Calculated properties

Task: estimate the PBE result for the Cu (100) twist boundary (Σ = 5) containing both B and Y solutes.
Answer: boundary energy -0.681 J/m², segregation energy -1.45 eV per solute, segregation energy of the least bound solute -1.27 eV and boundary expansion 1.14 Å

Q: What does VASP (PBEsol) give for the Σ5(210) symmetric tilt grain boundary of Pd doped with Y?
A: The boundary energy is 0.678 J/m², the embrittling potency is -0.382 eV per solute, the segregation energy of the least bound solute is -0.788 eV and the boundary expansion is 0.898 Å.

Q: What does PBE give for Ir Σ5(310) with Y?
A: The boundary energy is -0.505 J/m², the segregation energy is -3.12 eV per solute, the embrittling potency is -0.041 eV per solute and the segregation energy of the least bound solute is -3.12 eV.

Q: What does PBE give for the Σ5(310) symmetric tilt grain boundary of Cu doped with Y?
A: The boundary energy is -0.803 J/m², the segregation energy is -2.18 eV per solute, the segregation energy of the least bound solute is -2.18 eV and the boundary expansion is 1.34 Å.

Task: estimate the PBE result for Ag Σ5(210) with two C.
Answer: boundary energy -1.16 J/m², work of separation 0.972 J/m², segregation energy of the least bound solute -3.45 eV and boundary expansion 0.796 Å

Task: estimate the DFT code (PBE) result for the Σ5(310) symmetric tilt grain boundary of Ni doped with Zr.
Answer: boundary energy -0.250 J/m², segregation energy -1.87 eV per solute, embrittling potency -0.938 eV per solute and segregation energy of the least bound solute -1.87 eV

Task: estimate the VASP (PBEsol) result for the Σ11(113) grain boundary in gold with segregated calcium.
Answer: boundary energy 0.084 J/m², work of separation 2.08 J/m², segregation energy of the least bound solute -0.198 eV and boundary expansion 0.649 Å

Task: estimate the DFT code (PBE) result for the Σ5(100) twist boundary in nickel with segregated bismuth.
Answer: boundary energy 0.443 J/m², segregation energy -1.28 eV per solute, embrittling potency 1.77 eV per solute and segregation energy of the least bound solute -1.28 eV

Task: estimate the VASP (PBEsol) result for Zr Σ7(21-30) with Au and Pd.
Answer: boundary energy -0.179 J/m², segregation energy -0.947 eV per solute and boundary expansion 0.632 Å